Within HSE06, the Zn vacancy (VZn) in wurtzite ZnO (P6₃mc) (charge 0, spin 1, about Cs symmetry, nucleus: Zn with 4 O at 1.93 to 2.01 Å, 2.01 Å from the atom with the most spin, mean of 2 alike) is found to have a ⁶⁷Zn electric quadrupole coupling e²qQ/h of 17.2 MHz, an EFG asymmetry parameter η of 0.08, a Voronoi spin population of the atom of 0.007 electrons, a s contribution to the site's PAW-sphere spin magnetisation of -0.005 electrons, a PAW-sphere p spin population of the atom of -0.006 electrons and a d-projected spin magnetization within the atom's PAW sphere of 0.018 electrons.